## AlMg6Sn (P4/mmm, no. 123), with the lattice vectors of Mg6GaAl
DFT (r2SCAN) results
remark: doubtful: the k-mesh, or the interpolation on it, may be too coarse
electronic density of states near the Fermi level (within about 0.2 eV): 0.383 states/eV per atom

## Ni2PbSc2 (Immm, no. 71)
hybrid DFT (HSE06) results
electronic density of states near the Fermi level (within about 0.2 eV): 0.246 states/eV per atom